Calculated properties

We ran r2SCAN on hexagonal InGaO3 (#194) and found that its phonon cut-off frequency ν_max is 677 cm^-1, its phonon band center is 357 cm^-1, its Debye temperature θ_D from the average phonon frequency is 686 K, its largest frequency gap in the phonon band structure is 0 cm^-1, its zero-point vibrational energy is 66.5 meV/atom and its c_v at 298 K is 0.411 J/g·K.

When CoAl3O6 (R3) is calculated with r2SCAN+U, the phonon cut-off frequency ν_max is 844 cm^-1, the highest long-wavelength LO phonon frequency ω_LO is 844 cm^-1, the phonon band center is 494 cm^-1, the Debye temperature θ_D from the average phonon frequency is 949 K, the largest frequency gap in the phonon band structure is 0 cm^-1 and the zero-point vibrational energy is 92.0 meV/atom.

When Ba2ScAlSe5 (Cmc21) is calculated with r2SCAN+rVV10, the phonon cut-off frequency ν_max is 417 cm^-1, the highest long-wavelength LO phonon frequency ω_LO is 417 cm^-1, the phonon band center is 149 cm^-1, the Debye temperature θ_D from the average phonon frequency is 285 K, the largest frequency gap in the phonon band structure is 33 cm^-1 and the zero-point vibrational energy is 27.6 meV/atom.

We ran r2SCAN on PtP2O6 (Pmna) and found that its phonon cut-off frequency ν_max is 1300 cm^-1, its highest long-wavelength LO phonon frequency ω_LO is 1285 cm^-1, its phonon band center is 532 cm^-1, its Debye temperature θ_D from the average phonon frequency is 1020 K, its largest frequency gap in the phonon band structure is 86 cm^-1 and its zero-point vibrational energy is 98.9 meV/atom.

We ran r2SCAN+rVV10 on hexagonal CmHBr2 (#194) and found that its phonon cut-off frequency ν_max is 1193 cm^-1, its highest long-wavelength LO phonon frequency ω_LO is 1193 cm^-1, its phonon band center is 340 cm^-1, its Debye temperature θ_D from the average phonon frequency is 651 K, its largest frequency gap in the phonon band structure is 621 cm^-1 and its zero-point vibrational energy is 63.2 meV/atom.

When Ag3TaTe4 (P-43m) is calculated with r2SCAN+rVV10, the phonon cut-off frequency ν_max is 201 cm^-1, the highest long-wavelength LO phonon frequency ω_LO is 201 cm^-1, the phonon band center is 112 cm^-1, the Debye temperature θ_D from the average phonon frequency is 215 K, the largest frequency gap in the phonon band structure is 23 cm^-1 and the zero-point vibrational energy is 20.9 meV/atom.

When tetragonal RbGa3 (#119) is calculated with r2SCAN, the phonon cut-off frequency ν_max is 271 cm^-1, the highest long-wavelength LO phonon frequency ω_LO is 270 cm^-1, the phonon band center is 123 cm^-1, the Debye temperature θ_D from the average phonon frequency is 236 K, the largest frequency gap in the phonon band structure is 23 cm^-1 and the zero-point vibrational energy is 22.8 meV/atom.

We ran r2SCAN+U on tetragonal CrSnMoO6 (#102) and found that its phonon cut-off frequency ν_max is 790 cm^-1, its phonon band center is 402 cm^-1, its Debye temperature θ_D from the average phonon frequency is 772 K, its largest frequency gap in the phonon band structure is 19 cm^-1, its zero-point vibrational energy is 74.8 meV/atom and its c_v at 298 K is 0.448 J/g·K.

We ran r2SCAN on orthorhombic LaTiAsO2 (#63) (remark: may be too low, without LO-TO splitting) and found that its phonon cut-off frequency ν_max is 657 cm^-1.

When orthorhombic MgGaF5 (#20) is calculated with r2SCAN, the phonon cut-off frequency ν_max is 664 cm^-1, the highest long-wavelength LO phonon frequency ω_LO is 664 cm^-1, the phonon band center is 319 cm^-1, the Debye temperature θ_D from the average phonon frequency is 613 K, the largest frequency gap in the phonon band structure is 0 cm^-1 and the zero-point vibrational energy is 59.4 meV/atom.

When Ag2FeSiS4 (Pc) is calculated with r2SCAN, the phonon cut-off frequency ν_max is 523 cm^-1, the highest long-wavelength LO phonon frequency ω_LO is 521 cm^-1, the phonon band center is 216 cm^-1, the Debye temperature θ_D from the average phonon frequency is 414 K, the largest frequency gap in the phonon band structure is 94 cm^-1 and the zero-point vibrational energy is 40.1 meV/atom.

When MnHf(SO4)3 (R3c) is calculated with r2SCAN+U, the phonon cut-off frequency ν_max is 1347 cm^-1, the phonon band center is 501 cm^-1, the Debye temperature θ_D from the average phonon frequency is 961 K, the largest frequency gap in the phonon band structure is 303 cm^-1, the zero-point vibrational energy is 93.1 meV/atom and the c_v at 298 K is 0.525 J/g·K.

We ran r2SCAN on hexagonal CaAgP (#189) (remark: may be too low, without LO-TO splitting) and found that its phonon cut-off frequency ν_max is 295 cm^-1.

We ran r2SCAN+U on monoclinic CaMoF5 (#15) and found that its phonon cut-off frequency ν_max is 642 cm^-1, its highest long-wavelength LO phonon frequency ω_LO is 642 cm^-1, its phonon band center is 261 cm^-1, its Debye temperature θ_D from the average phonon frequency is 501 K, its largest frequency gap in the phonon band structure is 36 cm^-1 and its zero-point vibrational energy is 48.6 meV/atom.

When Zn3N2 (Ia-3) is calculated with r2SCAN (remark: may be too low, without LO-TO splitting), the phonon cut-off frequency ν_max is 583 cm^-1.

We ran r2SCAN on cubic ordered GaSb0.125As0.875 (#216) and found that its phonon cut-off frequency ν_max is 278 cm^-1, its highest long-wavelength LO phonon frequency ω_LO is 278 cm^-1, its phonon band center is 176 cm^-1, its Debye temperature θ_D from the average phonon frequency is 338 K, its largest frequency gap in the phonon band structure is 0 cm^-1 and its zero-point vibrational energy is 32.7 meV/atom.

We ran r2SCAN on tetragonal Fe3AlSi2 (#123) and found that its phonon cut-off frequency ν_max is 447 cm^-1, its phonon band center is 303 cm^-1, its Debye temperature θ_D from the average phonon frequency is 580 K, its largest frequency gap in the phonon band structure is 0 cm^-1, its zero-point vibrational energy is 56.3 meV/atom and its c_v at 298 K is 0.497 J/g·K.

We ran r2SCAN+U on MgIn6WO12 (P-1) and found that its phonon cut-off frequency ν_max is 698 cm^-1, its phonon band center is 335 cm^-1, its Debye temperature θ_D from the average phonon frequency is 643 K, its largest frequency gap in the phonon band structure is 48 cm^-1, its zero-point vibrational energy is 62.4 meV/atom and its c_v at 298 K is 0.360 J/g·K.

When monoclinic CaSbF5 (#14) is calculated with r2SCAN, the phonon cut-off frequency ν_max is 555 cm^-1, the highest long-wavelength LO phonon frequency ω_LO is 555 cm^-1, the phonon band center is 241 cm^-1, the Debye temperature θ_D from the average phonon frequency is 463 K, the largest frequency gap in the phonon band structure is 6 cm^-1 and the zero-point vibrational energy is 44.9 meV/atom.

We ran r2SCAN+U on GaAl2VO6 (R3) and found that its phonon cut-off frequency ν_max is 783 cm^-1, its highest long-wavelength LO phonon frequency ω_LO is 783 cm^-1, its phonon band center is 437 cm^-1, its Debye temperature θ_D from the average phonon frequency is 837 K, its largest frequency gap in the phonon band structure is 14 cm^-1 and its zero-point vibrational energy is 81.2 meV/atom.

When epsilon-oxovanadium(V) phosphate (#9) is calculated with r2SCAN, the phonon cut-off frequency ν_max is 1201 cm^-1, the highest long-wavelength LO phonon frequency ω_LO is 1201 cm^-1, the phonon band center is 505 cm^-1, the Debye temperature θ_D from the average phonon frequency is 968 K, the largest frequency gap in the phonon band structure is 263 cm^-1 and the zero-point vibrational energy is 93.9 meV/atom.

We ran r2SCAN on L10 NiZn and found that its phonon cut-off frequency ν_max is 278 cm^-1, its phonon band center is 183 cm^-1, its Debye temperature θ_D from the average phonon frequency is 352 K, its largest frequency gap in the phonon band structure is 0 cm^-1, its zero-point vibrational energy is 34.1 meV/atom and its c_v at 298 K is 0.375 J/g·K.

We ran r2SCAN+rVV10 on monoclinic Tl2CS3 (thallous thiocarbonate) (#15) and found that its phonon cut-off frequency ν_max is 920 cm^-1, its highest long-wavelength LO phonon frequency ω_LO is 920 cm^-1, its phonon band center is 241 cm^-1, its Debye temperature θ_D from the average phonon frequency is 463 K, its largest frequency gap in the phonon band structure is 373 cm^-1 and its zero-point vibrational energy is 44.8 meV/atom.

When tetragonal ordered BeTe0.5Se0.5 (#122) is calculated with r2SCAN, the phonon cut-off frequency ν_max is 569 cm^-1, the phonon band center is 300 cm^-1, the Debye temperature θ_D from the average phonon frequency is 575 K, the largest frequency gap in the phonon band structure is 222 cm^-1, the zero-point vibrational energy is 55.7 meV/atom and the c_v at 298 K is 0.362 J/g·K.